Computed values

When Ta₂GaC MAX phase (+1.2% biaxial strain parallel to (0001)) is calculated with SevenNet-l3i5 (machine-learned potential), the strain energy E_s is 2.797 meV/atom and the average of the two in-plane principal stresses (tension taken as positive) is 2.537 GPa.
We ran DFT-LDA on Pt₂CoNi (C2/m) and found that its D(E) averaged from about 0.2 eV below to about 0.2 eV above E_F is 1.228 states/eV per atom, its average Fermi velocity is 2.952 10⁵ m/s, its spin polarisation near the Fermi level is -58.38 % and its maximum atom-resolved spin moment is 1.880 μ_B.